Simulation summary

With r²SCAN, we obtain for tetragonal Zr3Rh2 (space group P4/mmm, #123) an average Bader charge of Zr of 1.09 e and an average Bader charge of Rh of -1.61 e.
With r²SCAN, we obtain for orthorhombic NiPSe (space group Pmn21, #31) an average Bader charge of Ni of 0.33 e, an average Bader charge of P of -0.01 e and an average Bader charge of Se of -0.32 e.
With r²SCAN, we obtain for rhombohedral Na4Sc3US8 (space group R-3m, #166) an average Bader charge of Na of 0.86 e, an average Bader charge of Sc of 1.86 e, an average Bader charge of U of 1.99 e and an average Bader charge of S of -1.38 e.
With r²SCAN, we obtain for Y12Ni6Te (space group Im-3) an average Bader charge of Ni of -1.96 e and an average Bader charge of Te of -1.73 e.